Formula	System	Functional	⟨d(O-Ti)⟩ to the surface before the kick [Å]	Bader charge on the kicked O atom before the kick [e]	pre-recoil average Bader net charge of the titanium atoms bonded to it [e]
initially clean TiN(100) with 8.4 O atoms added per nm²	recoil ejection of O from the surface, kick along the outward normal to the O atom, which has 2 O-Ti bonds to the surface and is outermost, 0.71 nm² cell at 0 K	r²SCAN	1.84	-1.08	2.12